| compound | symmetry | system | method | remark | result |
|---|---|---|---|---|---|
| α-gallium mononitride | - | defect pair of Zn replacing Ga and a N monovacancy, charge +2, atom: N with 3 Ga at 1.90 to 1.94 Å and 1 Zn at 1.94 Å, 1.9 Å from the defect | r2SCAN ΔSCF | such values missed their lab check | core-level N 1s binding-energy shift (relative to the perfect crystal) 0.41 eV; initial-state part of the N 1s shift (relative to the perfect crystal) 0.45 eV; final-state (screening) part of the N 1s shift (relative to the perfect crystal) -0.04 eV |
| the reactant complex of the gas-phase ligand exchange Rh(CH2CHCH2)(CO)2 + BH3 → RhH(CO)2 + BH2CH2CHCH2 | - | singlet | PBE0-D3(BJ)//ωB97X-D3(BJ) | not checked against measurements | enthalpy at 298 K relative to the separated reactants -52.2 kJ/mol |
| MgO | Fm-3m | B on Mg's site next to B on Mg's site, charge 0, C2 symmetry, local vibrational mode: the 3rd highest of 6, shared by the defect's B and B | DFT-r2SCAN | the structure may be metastable in r2SCAN | share of the mode's kinetic energy (on one of the defect's two B) 0.28; share of the mode's kinetic energy (on the other of the defect's two B) 0.27; share of the mode's kinetic energy (on an O 1.49 Å from the defect's B, the higher in share of 2 such) 0.13; share of the mode's kinetic energy (on an O 1.49 Å from the defect's B, the lower in share of 2 such) 0.13; angle of the motion from a ⟨111⟩ direction (for one of the defect's two B) 11 degrees |
| bare Cu(111) surface | - | Ru atom (bonded to 7 C) of intact adsorbed tricarbonyl(1,3-cyclohexadiene)ruthenium, adsorbed at an areal density of 1.14/nm² | r2SCAN ΔSCF on r2SCAN+rVV10 geometries | its lab check passed, but had no case like this; its calibration, in a metal, may not carry over; at best metastable, as a reacted form is lower; less sure for a transition metal in a compound | core-level Ru 3d5/2 binding energy (from the Fermi level, calibrated to one measured line) 281.07 eV |
| amorphous InGaZnO<sub>4</sub> generated with a cooling rate of 3 K/ps | - | In atom (bonded to 6 O; 3.84 Å from the defect) at an O vacancy holding two H (charge 0; as two H on metals; the missing O was bonded to 2 In and 1 Ga; nearest metals Ga at 1.9 Å, In at 2.0 Å, In at 2.5 Å, Zn at 3.1 Å and Ga at 3.4 Å) | DFT-r2SCAN | not checked against measurements; a learned potential made the glass; with the core hole its sign may differ | initial-state In 1s binding-energy shift (relative to its element's mean in the defect-free film) 0.30 eV; initial-state In 1s binding-energy shift (relative to the same atom without the defect) 0.05 eV |
| Pca2_1 Hf<sub>0.5</sub>Zr<sub>0.5</sub>O<sub>2</sub> (101) slab in vacuum (6 cation layers) | - | [001] polar axis, Hf and Zr on alternating atomic planes, adsorption of 3 H<sub>2</sub>O per face plus transfer of 1 H⁺ from the positive to the negative face in each 37 Å² cell | r2SCAN+rVV10 | not checked against measurements | effective coordination number in cation layer 1 (counted from the polarization's positive face) 6.1; effective coordination number in cation layer 2 (counted from the polarization's positive face) 7.1; effective coordination number in cation layer 3 (counted from the polarization's positive face) 6.8; effective coordination number in cation layer 4 (counted from the polarization's positive face) 6.8; effective coordination number in cation layer 5 (counted from the polarization's positive face) 6.9; effective coordination number in cation layer 6 (counted from the polarization's positive face) 6.5 |
| CoSi2 | Fm-3m | interstitial Ir | DFT-PBEsol | not checked against measurements | formation energy relative to that of Ir's most stable site (extreme Co-rich limit, where a native defect costs no energy) 0.59 eV; formation energy relative to that of Ir's most stable site (extreme Si-rich limit, where a native defect costs no energy) 1.44 eV; formation energy relative to that of Ir's most stable site (chemical potentials midway between their two extremes) 1.02 eV |
| Si<sub>2</sub>H<sub>6</sub> on fluorinated m-ZrO<sub>2</sub>(-111), surface F density 18.0 × 10¹⁴ cm⁻² | - | molecular adsorption, coverage 0.75 nm⁻² | HSE06-D3//r2SCAN+rVV10 | not checked against measurements; the surface is metastable, as it has a lower form | adsorption energy (negative if bound) -0.56 eV |
| Al<sub>7</sub>ScN<sub>8</sub> | Cm | Ba replacing Sc, atomically ordered alloy | DFT-r2SCAN | this charge state isn't settled | distance from the Ba atom to its nearest neighbour, N (charge +3) 2.36 Å; displacement of the Ba atom from the lattice site (charge +3) 0.06 Å |
| gas-phase reaction BCl2(OEt) → BHCl2 + MeCHO | - | - | PBE0-D3(BJ) | - | magnitude of the transition state's imaginary frequency 353 cm-1; C-H distance in the transition state (breaking bond) 1.937 Å; B-O distance in the transition state (breaking bond) 1.588 Å; B-H distance in the transition state (forming bond) 1.246 Å |
| the Σ43 (335)[1-10] symmetric tilt grain boundary in CsCl-type RhAl | - | - | RPBE | not checked against measurements | grain boundary energy 1.239 J/m² |
| Ga-Zn-O in the amorphous phase (Ga:Zn at. ratio 1:1) | - | O atom (neighbours Ga at 1.85 Å (which has 4 O), Ga at 1.86 Å (5 O), Ga at 1.96 Å (4 O); 2.92 Å from the defect) at an O vacancy (charge +1; the missing O was bonded to 2 Ga and 1 Zn; nearest metals Ga at 1.8 Å, Ga at 1.9 Å, Zn at 2.6 Å, Ga at 3.5 Å and Ga at 3.8 Å) | HSE06 on r2SCAN geometries | not checked against measurements; a learned potential made the glass; this form is never the stable one in HSE06 | isotropic ¹⁷O hyperfine coupling -32.4 MHz; principal ¹⁷O hyperfine value (smallest in size) -22.3 MHz; principal ¹⁷O hyperfine value (middle in size) -22.4 MHz; principal ¹⁷O hyperfine value (largest in size) -52.4 MHz |
| step in which surface-bound Al(CH<sub>3</sub>CH(CH<sub>2</sub>)CH<sub>3</sub>)3 and ScCl<sub>3</sub> react to leave Al(CH<sub>3</sub>CH(CH<sub>2</sub>)CH<sub>3</sub>)3Cl and ScCl<sub>2</sub> bound to the (111) face of Al<sub>3</sub>Sc terminated by aluminum and scandium | - | - | harmonic transition-state theory on optB88-vdW//rev-vdW-DF2 | the same calculation in rev-vdW-DF2 missed its lab check on barriers; only an estimate, as no saddle converged | log10 of the forward rate constant in s⁻¹ (200 °C, per site at unit coverages) 0.8; log10 of the forward rate constant in s⁻¹ (300 °C, per site at unit coverages) 2.8; log10 of the forward rate constant in s⁻¹ (400 °C, per site at unit coverages) 4.2; log10 of the backward rate constant in s⁻¹ (300 °C, per site at unit coverages) 11.6 |
| pristine Pt(111) | - | reaction MoCp2H2 → MoH2(C5H5)* + C5H5* (MoCp2H2 = bis(cyclopentadienyl)dihydridomolybdenum), simulation cell cross-section 1.07 nm² | r2SCAN+rVV10 | its electronic state is in doubt | Mo-C distance at the transition state (a bond that the reaction breaks, shortest of 5) 2.63 Å; Mo-C distance at the transition state (a bond that the reaction breaks, longest of 5) 4.75 Å; lower bound on the transition state's imaginary frequency 86 cm-1; zero-point correction to the transition-state energy (relative to the separated reactants) -0.11 eV |
| aqueous-phase silicon–nitrogen bond hydrolysis assisted by H<sub>3</sub>PO<sub>4</sub> in silicon nitride modeled as the Si(OH)<sub>3</sub>-NHSiH<sub>3</sub> cluster | - | 3 extra explicit H2O, [etchant] = 1 M, associative pathway | PBE0-D3(BJ)/SMD//B3LYP-D4 | this method missed its lab check; ωB97M-V's Si-N barriers are far below those from measured etch rates | Gibbs energy barrier at 25 °C (largest rise from the reactants or any minimum reached first) 40.6 kJ/mol; log10 of the Eyring rate per bond in s⁻¹ (25 °C, 1 mol/L of etchant) 5.7 |
| reaction CoClBr<sub>2</sub>(g) + e⁻ → CoBr<sub>2</sub>(g) + Cl⁻(g) | - | - | r2SCAN-D4//ωB97X-D3(BJ) | not checked against measurements | thermochemical threshold energy at 0 K -0.97 eV |
| gaseous LuF2 | - | name: lutetium difluoride | r2SCAN-D4//ωB97X-D3(BJ) | not checked against measurements | vertical ionization energy 7.12 eV; adiabatic ionization energy 6.99 eV; vertical electron affinity 1.20 eV; adiabatic electron affinity 1.22 eV; anion vertical detachment energy 1.29 eV |
| hydrogenated amorphous silicon carbide (SiC:H) with 42% H (modelled as Si40C44H60) | - | one Ar atom | transition-state theory on r2SCAN on r2SCAN+rVV10 geometries | not checked against measurements; the glass is a bond-switching model; uncertain by an order of magnitude or more; a real film may be far more permeable; in some cells the top is approximate, as no saddle converged | log10 of the permeability in mol/(m s Pa) (dilute gas, 25 °C, median over 5 cells) -55.8; log10 of the permeability in mol/(m s Pa) (dilute gas, 200 °C, median over 5 cells) -40.4; log10 of the permeability in mol/(m s Pa) (dilute gas, 400 °C, median over 5 cells) -32.6 |
| cobalt metal (Co) | Fm-3m | free-standing (111) nanofilm (thickness 1.8 nm), 9 ML thick | RPBE on rescaled PBEsol geometries | not checked against measurements | excess energy over the bulk crystal (0 K) 0.140 eV/atom; excess energy per nominal surface area (0 K) 1.84 J/m² |
| Ba3Pt4Al4 | Cmcm | r2SCAN structure, axes b < a < c | LAK + Boltzmann transport with a constant mean free path | the same calculation in r2SCAN missed its lab check | apparent carrier density from the size of the mean Hall coefficient at 295 K 2.01 ×10²² cm⁻³; Hall mobility at 295 K per nm of mean free path 1.10 cm²/(V s) |
| dissociation of adsorbed BN into adsorbed B and N on Si-terminated tetragonal WSi<sub>2</sub>(112) | - | - | rev-vdW-DF2 | this method missed its lab check; the surface itself rearranges | activation barrier from the adsorbed reactant 1.33 eV |
| low-density amorphous SiO<sub>2</sub> network | - | one HCl molecule, lowest-energy site in one cell, centered 3.21 Å from the nearest atom of the pristine glass, shortest contact H–O 1.95 Å | rev-vdW-DF2 on r2SCAN+rVV10 geometries | not checked against measurements; the glass is a bond-switching model | solution energy (from the free gas, negative if bound) -0.36 eV |
| Ru | P63/mmc | Rh on Ru's site at the I2 stacking fault on (0001) | PBEsol on r2SCAN geometries | not checked against measurements | segregation energy (on the site nearest the fault plane, negative if bound) -0.148 eV |
| atomic Br adsorbed on Si-terminated C54-TiSi2(111) | - | - | r2SCAN+rVV10//rev-vdW-DF2 | the same calculation in rev-vdW-DF2 missed its lab check | adsorption energy (negative if bound) -2.90 eV; formation energy (against HBr(g) and H2(g)) -1.21 eV |